rev-vdW-DF2 predicts that Hf3Nb3Pt2 (space group Pmm2) has a computed band gap of 0.00 eV.

optPBE-vdW gives orthorhombic Co₈InSiAl₆ (space group Fmmm, #69) a net moment of 0.09 μB per atom.

PBEsol gives orthorhombic NiRhMo₂ (space group Pmmn, #59) (+2.25% biaxial strain parallel to (001)) a density of states within about 0.2 eV of the Fermi level of 0.719 states/eV per atom, an energy relative to the unstrained cell of 20.34 meV/atom and a mean in-plane stress, positive in tension of 10.34 GPa.

r²SCAN+D3(BJ) predicts that VPO5 (space group P42/mbc) (+2% uniaxial strain along [001], other dimensions held) has a mean electron mass of 2.90 electron masses.